compound, space group, system, theory, remark, result
4H-SiC, P63mc, Be on Si's site next to Ge on Si's site, HSE06, -, net spin moment (charge -1) 1 μB; net spin moment (charge -2) 0 μB
monoclinic HfO2, -, defect pair of hafnium-site lutetium and hafnium-site indium, HSE06, -, net spin moment (charge -2) 0 μB
alpha-quartz SiO2, P3221, C on O's site next to Zr on Si's site, HSE06, C_O–Zr_Si(+2) may not be converged, net spin moment (charge +2) 0 μB
monoclinic ordered Hf0.5Zr0.5O2, Pc, "defect pair of hafnium-site aluminum and hafnium-site aluminum, an ordered alloy", HSE06, the host may rearrange around Al_Hf–Al_Hf(0), net spin moment (charge 0) 0 μB